Simulation summary

Task: estimate the DFT-PBEsol result for the (112̄0) PbSSnTe surface in R3m (6.5 Å film).
Answer: surface energy per unit area 0.43 J/m²